{"formula": "Mg4IrNiIn2", "sg": "P-6m2", "case": "with the lattice vectors of Mg4IrPtIn2", "xc": "DFT-r2SCAN", "bulk modulus K [GPa]": 72}
{"formula": "Rh5Fe", "sg": "P4/mmm", "xc": "PET-OMat-S (machine-learned potential)", "remark": "not the ground state", "bulk modulus K [GPa]": 72}
{"formula": "MgPd6Al", "sg": "P4/mmm", "xc": "DFT-HSE06", "bulk modulus K [GPa]": 148}
{"formula": "Zn3Be2S4Se", "sg": "I-4m2", "xc": "SevenNet-l3i5+D3(BJ) (machine-learned potential)", "bulk modulus K [GPa]": 82}